First-principles data

## palladium silicide (Pd2Si) (P-62m, #189), freestanding (11-20) thin film (t = 0.65 nm), 10-atomic-layer slab with inequivalent surfaces, Pd termination on top, cleaved 0.44 Å above the next Pd layer
r2SCAN results
density of states at the Fermi level: 0.311 states/(eV atom)

## amorphous Al2Sc (a-Al2Sc), prepared by the melt-quenching technique
r²SCAN on PBEsol geometries results
remark: a learned potential made the glass
density of states at the Fermi level: 0.59 states/(eV atom)
energy above the Fd-3m crystal: 0.240 eV/atom